Computed values

Within CHGNet 0.3.0 (machine-learned potential), Pt (space group R-3m, rhombohedral) is found to have an incompressibility of 228 GPa. In the lab, Pt (Fm-3m) shows a bulk modulus of 278.3 GPa (298 K, isothermal).

Within HSE06, B2 NiHf (space group Pm-3m) is found to have an incompressibility of 160 GPa.

Within MACE-MPA-0 (machine-learned potential), Y2NiZn3 (space group Pmm2, orthorhombic) is found to have an incompressibility of 61 GPa.

C2H14F4O5TeZr (space group P-1, triclinic) was studied in SevenNet-0+D3(BJ) (machine-learned potential), where its incompressibility equals 22 GPa.

Ti2Cu3Ga (space group Cmmm, orthorhombic) was studied in r2SCAN (remark: doubtful), where its incompressibility equals 133 GPa.

Na2AlF5 (space group Immm, orthorhombic) (on the lattice of Ag2AlF5) was studied in PBEsol, where its incompressibility equals 41 GPa.

Hf3Mn2Ag (space group P4/mmm, tetragonal) was studied in LDA, where its incompressibility equals 161 GPa.

ZrW2 (space group P63/mmc) (on the lattice of TiW2) was studied in HSE06, where its incompressibility equals 304 GPa.

TaCoGe2 (space group P4/nmm, tetragonal) was studied in PBEsol, where its incompressibility equals 182 GPa.

Heusler TiRu2Al was studied in HISS, where its incompressibility equals 247 GPa.

Within SevenNet-l3i5 (machine-learned potential), Ba3Fe2GeO9 (space group P-3m1) is found to have an incompressibility of 118 GPa.

Within PBEsol, PtPd2Al (space group P4/mmm, tetragonal) (on the lattice of PtPd2In) is found to have an incompressibility of 127 GPa.

ZrCoNiCu (space group Pmmm, orthorhombic) was studied in SevenNet-0 (machine-learned potential), where its incompressibility equals 129 GPa.

HfO2 (space group Fm-3m) (on the lattice of NpO2) was studied in rVV10+U, where its incompressibility equals 80 GPa. When unstrained HfO2 (PbCl2 type, Pnma) is measured, the bulk modulus is 340 GPa.

Within LDA, L12 Pd3Sn (space group Pm-3m, cubic) is found to have an incompressibility of 194 GPa.

Within PBEsol, KNiCl3 (space group Pm-3m, cubic) (on the lattice of KHgCl3) is found to have an incompressibility of 6 GPa.

TiAg2Al (space group Fm-3m, cubic) was studied in HSEsol, where its incompressibility equals 135 GPa.

LaNiAl (space group C2/m) was studied in r2SCAN, where its incompressibility equals 68 GPa.

Nb2Re2S7Te (space group Pm, monoclinic) was studied in rVV10, where its incompressibility equals 53 GPa.

LuSb2O4Cl (space group P4/mmm, tetragonal) was studied in PBEsol, where its incompressibility equals 88 GPa.

Hf4Ru5Li (space group P4/mmm, tetragonal) was studied in r2SCAN, where its incompressibility equals 176 GPa.

Zn3CdIr4Rh4Al4 (space group P-43m, cubic) was studied in SevenNet-0 (machine-learned potential), where its incompressibility equals 204 GPa.

Within PBEsol+D3, CsNa2As (space group R-3m) is found to have an incompressibility of 14 GPa.

Within PET-OMAD-S (machine-learned potential), LaPdSi2 (space group Cmcm, orthorhombic) is found to have an incompressibility of 105 GPa.

GeSnSTe (space group P4/mmm, tetragonal) was studied in PET-MAD-S 1.6 (machine-learned potential), where its incompressibility equals 52 GPa.

Within r2SCAN, Y2CoNi (space group P4/mmm, tetragonal) is found to have an incompressibility of 83 GPa.

MgAl2Te4 (space group Ama2, orthorhombic) was studied in PBEsol, where its incompressibility equals 28 GPa.

LaLuSb2 (space group P4/mmm, tetragonal) was studied in PET-OMat-S (machine-learned potential), where its incompressibility equals 55 GPa.

Within PET-OMat-S (machine-learned potential), La3RuIn (space group Fmmm, orthorhombic) is found to have an incompressibility of 44 GPa.

Within rVV10, naphthalene (C10H8) is found to have an incompressibility of 12 GPa.

Within HSE06, La2InTe (space group R-3m, rhombohedral) is found to have an incompressibility of 50 GPa.

ZrIr2Si (space group Cmcm, orthorhombic) was studied in PET-OMat-S (machine-learned potential), where its incompressibility equals 223 GPa.